First-principles data

According to HSE06 hybrid DFT, La2MgVO6 (space group R-3) has an ion-clamped dielectric constant of 4.71, a refractive index of 2.17, a Δn of 0.040, a below-bandgap Fresnel reflectance of 0.136 and an electronic polarisability of 15.7 Å³ per formula unit. According to HSE06 hybrid DFT, BaCrF5 (space group P212121, No. 19) has an ion-clamped dielectric constant of 2.42, a refractive index of 1.56, a Δn of 0.029, a below-bandgap Fresnel reflectance of 0.047 and an electronic polarisability of 7.51 Å³ per formula unit. At the HSE06 hybrid DFT level, YNbO4 (space group P2/c, No. 13) shows an ion-clamped dielectric constant of 4.30, a refractive index of 2.07, a Δn of 0.077, a below-bandgap Fresnel reflectance of 0.122 and an electronic polarisability of 9.17 Å³ per formula unit. At the r2SCAN meta-GGA level, BaGa12O19 (space group P63mc, No. 186) shows an ion-clamped dielectric constant of 3.94, a phonon contribution to the static permittivity of 9.39, a refractive index of 1.98, a Δn of 0.022, a below-bandgap Fresnel reflectance of 0.109 and an electronic polarisability of 39.7 Å³ per formula unit. According to HSE06 hybrid DFT, SrLaAuSe2S (space group Cmcm, No. 63) has an ion-clamped dielectric constant of 6.83, a refractive index of 2.61, a Δn of 0.113, a below-bandgap Fresnel reflectance of 0.199 and an electronic polarisability of 24.3 Å³ per formula unit. At the HSE06 hybrid DFT level, NdCrO3 (space group Pnma) shows an ion-clamped dielectric constant of 4.82, a refractive index of 2.20, a Δn of 0.022, a below-bandgap Fresnel reflectance of 0.140 and an electronic polarisability of 7.72 Å³ per formula unit. According to r2SCAN meta-GGA, LaCuO2 (space group P63/mmc) has an ion-clamped dielectric constant of 4.57, a phonon contribution to the static permittivity of 7.63, a refractive index of 2.14, a Δn of 0.134, a below-bandgap Fresnel reflectance of 0.131 and an electronic polarisability of 9.38 Å³ per formula unit. At the HSE06 hybrid DFT level, Ag2MgInF7 (space group Imma, No. 74) shows an ion-clamped dielectric constant of 2.34, a refractive index of 1.53, a Δn of 0.022, a below-bandgap Fresnel reflectance of 0.044 and an electronic polarisability of 11.4 Å³ per formula unit. According to HSE06 hybrid DFT, calcium-ferrite-type CaCr2O4 has an ion-clamped dielectric constant of 4.59, a refractive index of 2.14, a Δn of 0.098, a below-bandgap Fresnel reflectance of 0.132 and an electronic polarisability of 9.33 Å³ per formula unit. According to HSE06 hybrid DFT, K2Na4Co2O5 (space group P42/mnm, No. 136) has an ion-clamped dielectric constant of 3.02, a refractive index of 1.74, a Δn of 0.028, a below-bandgap Fresnel reflectance of 0.072 and an electronic polarisability of 19.6 Å³ per formula unit. At the HSE06 hybrid DFT level, Ba2CoCl6 (space group P21/c, No. 14) shows an ion-clamped dielectric constant of 3.23, a refractive index of 1.80, a Δn of 0.008, a below-bandgap Fresnel reflectance of 0.081 and an electronic polarisability of 23.7 Å³ per formula unit. At the HSE06 hybrid DFT level, Te4O9 (space group R-3, No. 148) shows an ion-clamped dielectric constant of 4.39, a refractive index of 2.10, a Δn of 0.321, a below-bandgap Fresnel reflectance of 0.125 and an electronic polarisability of 23.0 Å³ per formula unit. At the r2SCAN meta-GGA level, RhSi3P2 (space group P1) shows an ion-clamped dielectric constant of 16.7, a phonon contribution to the static permittivity of 2.78, a refractive index of 4.09, a Δn of 0.291, a below-bandgap Fresnel reflectance of 0.368 and an electronic polarisability of 20.0 Å³ per formula unit. At the r2SCAN meta-GGA level, AgBiF4 (space group P4/mmm, No. 123) shows an ion-clamped dielectric constant of 3.14, a phonon contribution to the static permittivity of 49.8, a refractive index of 1.77, a Δn of 0.055, a below-bandgap Fresnel reflectance of 0.078 and an electronic polarisability of 9.06 Å³ per formula unit. According to r2SCAN and r2SCAN+rVV10, Sr2SnSe3 (space group Immm, No. 71) (remark: has imaginary modes) has an ion-clamped dielectric constant of 8.28, a refractive index of 2.88, a Δn of 0.766, a below-bandgap Fresnel reflectance of 0.234, an electronic polarisability of 29.9 Å³ per formula unit and a largest ωLO among the polar modes of 199 cm⁻¹. According to HSE06 hybrid DFT, SrAl4O7 (space group Pmn21, No. 31) has an ion-clamped dielectric constant of 2.60, a refractive index of 1.61, a Δn of 0.009, a below-bandgap Fresnel reflectance of 0.055 and an electronic polarisability of 13.3 Å³ per formula unit. As measured, SrAl4O7 (C2/c) has a refractive index of 1.614 (at 589 nm, least principal value). According to HSE06 hybrid DFT, scheelite-type ScVO4 (space group I41/a) has an ion-clamped dielectric constant of 5.04, a refractive index of 2.25, a Δn of 0.142, a below-bandgap Fresnel reflectance of 0.147 and an electronic polarisability of 8.56 Å³ per formula unit. According to r2SCAN+U and HSE06, CaCoFeF6 (space group P42nm) has an ion-clamped dielectric constant of 2.23, a phonon contribution to the static permittivity of 4.90, a refractive index of 1.49, a Δn of 0.021, a below-bandgap Fresnel reflectance of 0.039 and an electronic polarisability of 8.23 Å³ per formula unit. At the HSE06 hybrid DFT level, La3RhO6 (space group R-3) shows an ion-clamped dielectric constant of 4.59, a refractive index of 2.14, a Δn of 0.110, a below-bandgap Fresnel reflectance of 0.132 and an electronic polarisability of 20.2 Å³ per formula unit. At the HSE06 hybrid DFT level, Ba3SnO5 (space group I4/mcm, No. 140) shows an ion-clamped dielectric constant of 3.66, a refractive index of 1.91, a Δn of 0.013, a below-bandgap Fresnel reflectance of 0.098 and an electronic polarisability of 18.6 Å³ per formula unit. According to r2SCAN+rVV10 and PBEsol+U, BiMnSe2I (space group C2/m) has an ion-clamped dielectric constant of 10.9, a phonon contribution to the static permittivity of 20.4, a refractive index of 3.30, a Δn of 0.459, a below-bandgap Fresnel reflectance of 0.286 and an electronic polarisability of 25.1 Å³ per formula unit. According to r2SCAN+U+rVV10 and HSE06, NH4VO(PO4)·H2O (space group P21) has an ion-clamped dielectric constant of 2.71, a phonon contribution to the static permittivity of 3.35, a refractive index of 1.65, a Δn of 0.099, a below-bandgap Fresnel reflectance of 0.060 and an electronic polarisability of 11.7 Å³ per formula unit. According to PBEsol+U, SrV4O9 (space group P4/n, No. 85) has an ion-clamped dielectric constant of 4.01, a phonon contribution to the static permittivity of 3.62, a refractive index of 2.00, a Δn of 0.055, a below-bandgap Fresnel reflectance of 0.111 and an electronic polarisability of 22.1 Å³ per formula unit. According to r2SCAN and r2SCAN+rVV10, Ag2GeSe2S (space group Cmc21, No. 36) has an ion-clamped dielectric constant of 8.58, a phonon contribution to the static permittivity of 3.24, a refractive index of 2.93, a Δn of 0.156, a below-bandgap Fresnel reflectance of 0.241 and an electronic polarisability of 24.5 Å³ per formula unit.